## HfTi4Ni (P4/mmm)
r2SCAN results
unscreened plasma energy of free electrons: 3.72 eV
least unscreened plasma energy over polarisations: 3.19 eV
lowest plasmon: 9.38 eV
plasmonic quality −ε1/ε2 at 633 nm: 0.41
sunlight absorbed by an opaque piece: 38 %
daylight through a 10 nm film: 28 %

## La2MgIn (Fm-3m)
r2SCAN results
unscreened plasma energy of free electrons: 2.28 eV
lowest plasmon: 11.05 eV
plasmonic quality −ε1/ε2 at 633 nm: 0.09
sunlight absorbed by an opaque piece: 41 %
daylight through a 10 nm film: 21 %
mean interband ε2 from 800 to 2500 nm: 37

## Ba2Pd2Ga (C2/c)
r2SCAN results
unscreened plasma energy of free electrons: 2.32 eV
least unscreened plasma energy over polarisations: 1.59 eV
lowest plasmon: 7.15 eV
plasmonic quality −ε1/ε2 at 633 nm: 0.25
sunlight absorbed by an opaque piece: 45 %
daylight through a 10 nm film: 36 %

## Y2ScPd2 (P4/mbm)
r2SCAN results
unscreened plasma energy of free electrons: 2.44 eV
least unscreened plasma energy over polarisations: 2.00 eV
lowest plasmon: 10.68 eV
plasmonic quality −ε1/ε2 at 633 nm: 0.36
sunlight absorbed by an opaque piece: 41 %
daylight through a 10 nm film: 32 %